Pu2O3 (space group P-3m1)
functional: the free ion's multiplets
300 K effective moment of the f-block ion in the free-ion limit: 1.4 Bohr magnetons

NaLuHf2O6 (space group No. 31)
functional: r2SCAN+rVV10
magnetic moment per atom: 0.00 μB/atom

KFe2F7 (space group No. 139)
functional: r2SCAN+U
cell volume per atom: 12.1 Å3/atom

Zn2P2Se6 (space group No. 2)
functional: r2SCAN+rVV10
calculated minimum vertical gap of the isolated monolayer minus its band gap: 0.01 eV
single-layer E_vac − E_VBM (E_vac − EF for a metal): 6.12 eV
vacuum potential step across an isolated monolayer: 0.00 eV
calculated band gap increase from bulk to freestanding monolayer: 0.38 eV
areal magnetization of an isolated monolayer: 0 μB per nm²

BiPdSe (space group P213)
functional: PBE
magnetic moment per atom: 0.00 μB/atom

BaMgCdAs2 (space group No. 119)
functional: r2SCAN+rVV10
cell volume per atom: 25.7 Å3/atom

GdNi2Si (space group No. 63)
functional: r²SCAN
remark: the magnetic order is undecided
magnetic moment per atom: 1.83 μB/atom

K2CrF4 (space group No. 139)
functional: r2SCAN+U
maximum local magnetic moment: 3.11 Bohr magnetons
magnetic polarization J: 0.00 T
energy gain of the FM state over the most stable alternative spin configuration: -7 meV per magnetic atom

Na2CoSe2 (space group No. 72)
functional: r²SCAN
cell volume per atom: 22.9 Å3/atom

Ni2Mn3V3O12 (space group No. 1)
functional: r2SCAN+rVV10
magnetic moment per atom: 0.60 μB/atom

SrCaBiH (space group P4/nmm)
functional: r²SCAN
mass density: 5.38 g/cm³
energy relative to competing phases: -6 meV atom⁻¹
cohesive energy (E_coh): 3.10 eV per atom

Mn2CoRhP2 (space group No. 11)
functional: PBE
magnetic moment per atom: 1.01 μB/atom